Simulation summary

1. EtSH adsorbed on amorphous SiO2 with 4.1 OH per nm², intact molecule, surface coverage 0.69 nm^-2: rev-vdW-DF2//r²SCAN+rVV10 (remark: the same calculation in r2SCAN+rVV10 missed its lab check; one small patch, and a learned potential made the glass; the surface is metastable, as it has a lower form) ΔE_ads (negative means binding) -0.71 eV
2. SiI4 on hydroxylated monoclinic HfO2(-111) with 2.3 terminal and 2.3 bridging OH per nm², intact molecule, surface coverage 0.76 nm^-2: rev-vdW-DF2//r²SCAN+rVV10 (remark: not checked against measurements; partly dissociated, with a bond stretched by over 18%; at best metastable, as a reacted form is lower in r2SCAN+rVV10) ΔE_ads (negative means binding) -1.03 eV
3. HF on clean Si(100)-p(2×2) with buckled dimers, intact molecule, surface coverage 0.85 nm^-2: RPA+rSE@PBEsol//r²SCAN+rVV10 (remark: not checked against measurements; at best metastable, as a reacted form is lower in r2SCAN+rVV10) ΔE_ads (negative means binding) -0.31 eV
4. MoO2Br adsorbed on the Si-terminated (10-11) surface of hexagonal MoSi2: optB88-vdW//rev-vdW-DF2 (remark: the same calculation in rev-vdW-DF2 missed its lab check) binding energy to the surface (negative if bound) -4.83 eV, formation energy referenced to solid Mo and gas-phase HBr, H2O and H2 -3.43 eV
5. atomic O adsorbed on amorphous Si3N4 with 4.3 F and 4.3 NH per nm², surface concentration 0.86E14 cm-2: ωB97M-V//r²SCAN+rVV10 (remark: not checked against measurements; one small patch, and a learned potential made the glass; the surface is metastable, as it has a lower form; a bond of the surface opens) ΔE_ads (negative means binding) -5.53 eV, adsorption energy with respect to 1/2 O2(g) -2.85 eV
6. CH3CH(CH3)CH3/Ru(10-11) adsorption system: optB88-vdW//rev-vdW-DF2 (remark: the same calculation in rev-vdW-DF2 missed its lab check) binding energy to the surface (negative if bound) -0.64 eV, formation energy (reference species: CH4(g), H2(g)) 1.26 eV
7. Zn adatom on Cu(111): r²SCAN+rVV10//rev-vdW-DF2 (remark: the same calculation in rev-vdW-DF2 missed its lab check) binding energy to the surface (negative if bound) -1.52 eV, formation energy, Zn(s) reference 0.16 eV
8. CH3C(CH3)NH/Mo(321) adsorption system: optB88-vdW//rev-vdW-DF2 (remark: the same calculation in rev-vdW-DF2 missed its lab check) binding energy to the surface (negative if bound) -2.37 eV, E_form (ref. CH4(g), NH3(g), H2(g)) 0.71 eV
9. 1-dimethylamino-2-propanol adsorbed on hydroxylated α-Al2O3(0001), with 15.3 bridging OH per nm², intact molecule, surface coverage 0.73 nm^-2: RPBE-D3//r²SCAN+rVV10 (remark: not checked against measurements) ΔE_ads (negative means binding) -0.97 eV
10. ring fragment cyclo[CH2CH2CH2CHCH] adsorbed on the Si-terminated Mo3Si(110) facet: optB88-vdW//rev-vdW-DF2 (remark: the same calculation in rev-vdW-DF2 missed its lab check) binding energy to the surface (negative if bound) -0.85 eV, formation energy (reference species: CH4(g), H2(g)) 3.95 eV
11. surface-bound SiH3OCH3 on silicon-terminated NbSi2(10-12): rev-vdW-DF2 (remark: this method missed its lab check; some starts fell apart, so it may be short-lived) binding energy to the surface (negative if bound) -1.18 eV, formation energy relative to CH4(g), H2O(g), SiH4(g) and H2(g) -0.70 eV